Calculated properties

transition-state theory on ωB97M-V//r2SCAN+rVV10 predicts that the reaction aniline → NHPh* + H* (by N-H scission, opening one of the surface's Si-O bonds) on dried amorphous SiO2, with strained, exposed Si and 1.4 free OH per nm² (1.45 nm² cell, gas at 10 Pa) (remark: r2SCAN+rVV10 missed its lab check on sticking probabilities; one patch of a glass that a learned potential made; the product can fall back, so it assumes a further step that takes 1 s; the slab has a lower form) has a log10(net TOF / s⁻¹) at 150 °C, without competing reactions of 2.9, a log10(net TOF / s⁻¹) at 250 °C, without competing reactions of 2.5, a log10(net TOF / s⁻¹) at 350 °C, without competing reactions of 1.8 and a log10(net TOF / s⁻¹) at 450 °C, without competing reactions of -0.2. r2SCAN+rVV10 gives W_4 on unpassivated Si(100) p(2×2) (buckled-dimer reconstruction) (energetically best arrangement flat on the substrate) (remark: an atom lies within the surface; the flat form isn't level) a closest W···W contact within the cluster of 2.42 Å, a shortest bond length to surface Si of 2.53 Å, a net Bader charge of the cluster of 1.33 e, a m_s of the cluster (Hirshfeld, net) of 0.0 Bohr magnetons and a cluster adhesion energy referenced to the unrelaxed gas-phase cluster in its supported shape (positive means bound) of 14.05 eV. r2SCAN meta-GGA gives the 12 O atoms (those within 4 Å of the defect) at an O vacancy holding one H (charge +1; as H on metal; the missing O was bonded to 3 In and 1 Ga; nearest metals In at 1.9 Å, In at 2.2 Å, In at 2.6 Å, Ga at 2.7 Å and In at 3.8 Å) in amorphous In-Ga-Zn oxide (In:Ga:Zn = 3:2:1) (remark: not checked against measurements; a learned potential made the glass; without the cell's charged background, about 0.2 eV higher per unit of positive charge) a mean O 1s ΔBE (initial state, same atoms, defective minus defect-free) of 0.01 eV. r2SCAN+rVV10 predicts that wz-Al0.83Sc0.17N with a cation-site La concentration of 2.08% (zero stress, one Al39Sc8LaN48 SQS supercell, coherent switching path through the planar layered-hexagonal structure) (remark: this method missed its lab check; real films switch at far lower fields) has an E_c,int from the path's maximum slope, forward direction of 22.0 MV/cm and an intrinsic E_c from the steepest slope of the path (backward) of 22.3 MV/cm. r2SCAN meta-GGA gives an In atom (bonded to 6 O; 3.50 Å from the defect) at interstitial H (charge -1; as a hydroxyl; nearest metals Zn at 2.3 Å, Zn at 2.6 Å, Zn at 2.6 Å, In at 2.7 Å and Ga at 3.0 Å) in amorphous oxide with a metal composition of In:Ga:Zn = 5:1:3 (remark: such values missed their lab check, which had only other elements; a learned potential made the glass; it may ionize in a larger cell; metals trap two of the electrons, and in HSE06 such forms are almost never as stable as charge +1) a ¹¹⁵In NMR quadrupolar coupling parameter C_Q of -141 MHz and an EFG tensor asymmetry of 0.75. r2SCAN+rVV10//rev-vdW-DF2 predicts that CH3CNCH3(ads) → CH3NCCH2(ads) + H(ads) on the Cu(111) surface (remark: the same calculation in rev-vdW-DF2 missed its lab check) has an activation energy (E_a) relative to the adsorbed reactant state of 1.44 eV. r2SCAN on HSE06 geometries predicts that a defect pair of a N substitutional on O and a N substitutional on O in cubic In2O3 (charge +3, spin 1/2, about C1 symmetry, nucleus: N with 1 N at 1.18 Å and 2 In at 2.34 to 2.45 Å, part of the defect, 1.18 Å from the atom with the most spin) has a ¹⁴N nuclear quadrupole coupling constant of 4.88 MHz and a spin density integrated over the atom's Voronoi cell of 0.402 electrons. HSE06 hybrid DFT predicts that fluorine incorporated in place of oxygen in an amorphous In-Ga-O network (In-to-Ga ratio of 3 to 1) (at E_F = E_CBM, against ½F2 and ½O2) (remark: a learned potential made the glass; not checked against measurements; some sites trap no further electrons; some of its traps are shallow in r2SCAN, and may ionise in a larger cell) has a std. dev. of formation energy over sites, q = -1 of 0.70 eV. HSE06-D3(BJ)//r2SCAN+rVV10 predicts that the reaction PH3(g) → PH2* + H* (dissociative adsorption) at two bonded surface atoms (bare Ge and bare Ge) on otherwise hydrogen-covered silicon (110) surface (surface cell area 1.25 nm²) (remark: r2SCAN+rVV10 missed its lab check on barriers) has an activation energy from the adsorbed state of 0.87 eV, a TS energy vs. separated reactants of -0.15 eV and a backward reaction barrier of 1.67 eV. HSE06 hybrid DFT predicts that a defect pair of an Al substitutional on Ga and antisite Zn on the Ga sublattice in InGaZnO4 (space group P2/m) (Ga and Zn ordered in rows, charge 0, spin 1/2, about Cs symmetry, nucleus: In with 6 O at 2.15 to 2.23 Å, 4.42 Å from the atom with the most spin, mean of 2 alike) (remark: the isotropic part lacks core polarization) has a smallest-magnitude principal value of the ¹¹⁵In hyperfine tensor of -13.6 MHz, an intermediate-magnitude principal value of the ¹¹⁵In hyperfine tensor of -15.3 MHz and a largest-magnitude principal component of the indium-115 hyperfine interaction of -15.5 MHz. r2SCAN+rVV10 gives a free-standing HfO2 slab (parent phase: polar orthorhombic Pca21, orientation: (001), cation layers: 7) (bare slab, polar direction along c, face labels follow the polarization of the bulk-truncated structure) (remark: not checked against measurements; the film left that phase as it relaxed, and what it became depends on the search) a mean cation q_Bader (cation layer 1 from the +P face) of 2.59 e, a mean cation q_Bader (cation layer 2 from the +P face) of 2.65 e, a mean cation q_Bader (cation layer 3 from the +P face) of 2.65 e, a mean cation q_Bader (cation layer 4 from the +P face) of 2.65 e, a mean cation q_Bader (cation layer 5 from the +P face) of 2.65 e and a mean cation q_Bader (cation layer 6 from the +P face) of 2.63 e. HSE06 hybrid DFT gives a C substitutional on Zr in ordered Hf0.5Zr0.5O2 (space group P2_1) (alloy with an ordered atomic arrangement) (remark: a charge may not be stable; the carriers may be the host's own; the host's gap may be too narrow) an E(-4/-3) - E_VBM of 5.22 eV and an E_CBM - E(-4/-3) of 0.52 eV. DD-RSH-CAM gives the Ru interstitial in ZnSe (remark: a lower state may be missing; this method missed its lab check) a highest stable defect charge state of 2 e and a minimum stable charge q_min of 0.00 e. harmonic transition-state theory on r2SCAN+rVV10//rev-vdW-DF2 gives Al(N(CH3)2)3* + TiCl4* → Al(N(CH3)2)3Cl* + TiCl3* on the Al-terminated γ-TiAl(110) surface (remark: the same calculation in rev-vdW-DF2 missed its lab check on barriers; the energy of spin polarization is rev-vdW-DF2's; the slab's lower magnetic state isn't used) a log10 k_b (s⁻¹ per site, unit coverages) at 300 °C of 7.0. r2SCAN with HSE06 band edges gives P on Ti's site in tetragonal PbTiO3 (space group P4mm) (with the pure elements as reservoirs) (remark: not checked against measurements) an energy of defect formation with the Fermi level at the gap centre of 3.81 eV and an energetically most favorable charge state, Fermi level halfway between VBM and CBM of 1 e. r2SCAN meta-GGA gives GaN (space group P6_3mc) (wurtzite phase, under pure shear stress on the (10-11) plane in the [-12-10] direction) a shortest interatomic distance d(Ga–N) at the highest stress for pairs that were neighbours before straining of 1.9 Å and a maximum Ga–N bond length at peak stress (bonds as defined in the unstrained crystal) of 2.08 Å.